Calculated properties

YMn₂GeC [Cmcm], double counting: fixed, bands: pbesol, kelvin: 600; PBEsol+DMFT at 600 K with a fixed double counting, paramagnetic; paramagnet's gap by DMFT: 0.0 eV; mass enhancement by DMFT: 3.60; electronic heat capacity coefficient γ by DMFT, per formula unit: 72.7 mJ/(mol K²); paramagnet's largest lasting local moment along one axis by DMFT: 1.70 μB; largest instantaneous local moment along one axis by DMFT: 2.51 μB
GeTeSe [Pbcn]; r2SCAN+rVV10; density: 5.03 g/cm³; energy above competing phases: 17 meV/atom; cohesive energy: 3.25 eV/atom; vs expt.: GeTeSe (α): density = 5.6 g/cm³